Calculated properties

Formula	Symmetry	System	Theory	Result
HgBi2	P-3m1, No. 164	(0001) surface	DFT-PBEsol	surface energy 0.38 J/m²
Te2SeO7	Pmn21, No. 31	-	DFT-HSE06	calculated least direct gap 4.62 eV
KGaTe	Imma, No. 74	-	DFT-HSE06	net moment 0.00 μB per atom
Mg3Te2S	Cc, No. 9	-	DFT-HSE06	calculated band gap 3.21 eV
Ba2GeTe2Se2	P21/m	-	r²SCAN+rVV10	net moment 0.00 μB per atom
Mn2Fe3Al4	P-3m1, No. 164	-	r²SCAN, harmonic	lowest optical phonon at Γ (negative if imaginary) by r2SCAN 81 cm⁻¹; highest phonon at Γ without the LO shift by r2SCAN 378 cm⁻¹; lowest phonon among the waves that double the cell (negative if imaginary) by r2SCAN -21 cm⁻¹; most imaginary phonon (negative, or 0 if there is none) by r2SCAN -21 cm⁻¹; top of the phonon spectrum by r2SCAN 395 cm⁻¹
Sc4O4SeS2	Pc, No. 7	-	DFT-r2SCAN	lattice thermal conductivity along a at 300 K by the Boltzmann equation in r2SCAN 2.08 W/(m K); lattice thermal conductivity along b at 300 K by the Boltzmann equation in r2SCAN 7.23 W/(m K); lattice thermal conductivity along c at 300 K by the Boltzmann equation in r2SCAN 4.39 W/(m K); free path beyond which half of the heat is carried at 300 K by the Boltzmann equation in r2SCAN 11.1 nm; mean lattice thermal conductivity with one isotope of each element at 300 K by the Boltzmann equation in r2SCAN 4.52 W/(m K); share of the heat-carrying phonons' scattering that is by four-phonon collisions at 300 K by the Boltzmann equation in r2SCAN 6.9 %
Tl2HgSnTe4	I-42m, No. 121	-	DFT-r2SCAN	shear modulus 12 GPa; Young's modulus 30 GPa